Calculated properties

crystal, symmetry, theory, result
Zr₂NbC₂, #12, r2SCAN meta-GGA, ρ 6.69 g/cm³; energy above the lowest-energy combination of other phases 81 meV per atom; cohesive energy 7.36 eV atom⁻¹; DOS at EF 0.47 per eV per atom
Ba₄Hf₃O₁₀, #139, r2SCAN meta-GGA, ρ 7.86 g/cm³; energy above the lowest-energy combination of other phases 0 meV per atom; cohesive energy 6.83 eV atom⁻¹
MgPd₆Tl, #225, r2SCAN meta-GGA, ρ 11.31 g/cm³; energy above the lowest-energy combination of other phases 30 meV per atom; cohesive energy 3.88 eV atom⁻¹; DOS at EF 0.89 per eV per atom
RbAg₂In₉, #141, r2SCAN meta-GGA, ρ 7.03 g/cm³; energy above the lowest-energy combination of other phases 59 meV per atom; cohesive energy 2.42 eV atom⁻¹; DOS at EF 0.44 per eV per atom